First-principles data

At the r2SCAN level, a Ga atom (bonded to 4 O; 2.94 Å from the defect) at interstitial H (charge -1; as a hydroxyl; nearest metals In at 2.5 Å, In at 2.7 Å, Ga at 2.9 Å, In at 3.0 Å and Ga at 3.0 Å) in amorphous InGaZnO4 of low density (5.53 g/cm³) (remark: such values missed their lab check; a learned potential made the glass; it may ionize in a larger cell; metals trap two of the electrons, and in HSE06 such forms are almost never as stable as charge +1) shows a gallium-71 quadrupolar coupling C_Q of -7.9 MHz and an electric field gradient asymmetry parameter of 0.85.